Computed values

Within LDA, Rh3Ti2Y (space group P4/mmm) is found to have a cell volume per atom of 15.7 Å³/atom.